reaction MoCp(CO)2(NO)* → Mo(cyclo[CCHCHCHCH])(CO)2(NO)* + H* on Mo(111) by harmonic transition-state theory on rev-vdW-DF2 (remark: this method missed its lab check on barriers; the barrier may be too low, as DFT didn't follow the whole path; it probably has a faster way to split) -> log10(k_f/s⁻¹) at 200 °C 4.9, log10(k_f/s⁻¹) at 300 °C 6.5, log10(k_f/s⁻¹) at 400 °C 7.6, log10 k_b (s⁻¹ per site, unit coverages) at 300 °C 9.3, base-10 logarithm of the reactive sticking coefficient at 300 °C 0.0
reaction Rh(acac)(cod)* → Rh(cyclo[CH2CH2CHCHCH2CHCHCH])(acac)* + H* on Rh(111) precovered with 5.1 H per nm², 1.57 nm² cell, acac: acetylacetonate, cod: 1,5-cyclooctadiene by harmonic transition-state theory on rev-vdW-DF2 (remark: this method missed its lab check on clean surfaces' barriers; may be too fast, as any rise to the separated fragments isn't counted) -> log10(k_f/s⁻¹) at 200 °C 5.3, log10(k_f/s⁻¹) at 300 °C 6.6, log10(k_f/s⁻¹) at 400 °C 7.5
CHCHCHC* + O* → CCHCHC* + OH* step on the (0001) surface of Ru by harmonic transition-state theory on rev-vdW-DF2 (remark: this method missed its lab check on barriers) -> lg(k_f/s⁻¹) at 200 °C, site-normalised, unit coverages -1.5, lg(k_f/s⁻¹) at 300 °C, site-normalised, unit coverages 1.1, lg(k_f/s⁻¹) at 400 °C, site-normalised, unit coverages 3.0, log10 k_b (s⁻¹ per site, unit coverages) at 300 °C 4.9
CHCHCHCHCH* formation from adsorbed cyclopentadienyl on Ir(111) by harmonic transition-state theory on r2SCAN+rVV10//rev-vdW-DF2 (remark: the same calculation in rev-vdW-DF2 missed its lab check on barriers) -> log10(k_f/s⁻¹) at 200 °C 1.3, log10(k_f/s⁻¹) at 300 °C 3.4, log10(k_f/s⁻¹) at 400 °C 4.8, decadic logarithm of the backward rate coefficient in s⁻¹ at 300 °C 3.7
reaction cyclo[C(CH3)CH2CH2CHCH]* → MeCpH* + H* on Si-terminated PtSi(011) (axes b < a < c), MeCpH: 1-methylcyclopentadiene by harmonic transition-state theory on optB88-vdW//rev-vdW-DF2 (remark: the same calculation in rev-vdW-DF2 missed its lab check on barriers) -> log10(k_f/s⁻¹) at 200 °C 5.4, log10(k_f/s⁻¹) at 300 °C 6.9, log10(k_f/s⁻¹) at 400 °C 8.0, log10 k_b (s⁻¹ per site, unit coverages) at 300 °C 2.0
dissociation of MoO2Cl2* into MoO2Cl* and Cl* on Si-terminated hexagonal MoSi2(10-11) by harmonic transition-state theory on r2SCAN+rVV10//rev-vdW-DF2 (remark: the same calculation in rev-vdW-DF2 missed its lab check on barriers) -> log10(k_f/s⁻¹) at 200 °C 10.8, log10(k_f/s⁻¹) at 300 °C 11.1, log10(k_f/s⁻¹) at 400 °C 11.3, log10 k_b (s⁻¹ per site, unit coverages) at 300 °C 6.7, base-10 logarithm of the reactive sticking coefficient at 300 °C 0.0